Simulation summary

r2SCAN+rVV10 predicts that a surface Ni atom (bonded to 6 Al and 4 Ni, and to C of the adsorbate; level with the adsorbate-free surface's top heavy atom) beside reacted Mo(CO)6 (split into C5MoO5 (on Al and Ni) and CO (on Ni)) on bare NiAl (110) substrate (coverage 1.08 per nm²) (remark: other products may be lower) has a shortest bond length Ni-Al of 2.50 Å, a longest bond length Ni-Al of 2.55 Å, a shortest bond length Ni-Ni of 2.86 Å, a longest bond length Ni-Ni of 2.92 Å and a bond length Ni-C (to the adsorbate) of 1.75 Å.